First-principles data

auricupride (Cu3Au) / SevenNet-l3i5 (machine-learned potential) / E_f 0.0 eV per atom; vs lab value: formation enthalpy = -26.8 kJ/mol (L12)
GaNiZr4N2 (space group P-6m2, No. 187) / r²SCAN / E_f -1.1 eV per atom
Sn2Ag3Ni6Pd (space group P-3m1, No. 164) / GGA-PBEsol / E_f 0.0 eV per atom
InZn2La (space group Cmcm, No. 63) / OFR2 (remark: doubtful: it includes the strain energy of another functional's geometry) / E_f -0.5 eV per atom
Pb3Sb2O8 (space group C2/m, No. 12) / MACE-MPA-0 (machine-learned potential) (remark: doubtful: it includes the strain energy of another functional's geometry) / E_f -1.3 eV per atom
Sn2BiScSe2S3 (space group Cm) / GGA-PBEsol / E_f -0.8 eV per atom
NbLaPb2O6 (space group C2/m, No. 12) / DFT-LDA (remark: doubtful: it includes the strain energy of another functional's geometry) / E_f -2.5 eV per atom
PbAgLiSe2 (space group P2/c, No. 13) / HSE / E_f -0.6 eV per atom
Mo3TaS5Te3 (space group Pm, No. 6) / rev-vdW-DF2 / E_f -0.8 eV per atom
LaSc2ZnN (space group P4/mmm) / r²SCAN / E_f -0.9 eV per atom
AuScPbSe3 (space group P21/m, No. 11) / rSCAN (remark: doubtful: it includes the strain energy of another functional's geometry) / E_f -1.0 eV per atom
SnPd5Mg (space group P4/mmm, No. 123) / PET-OMat-S (machine-learned potential) / E_f -0.5 eV per atom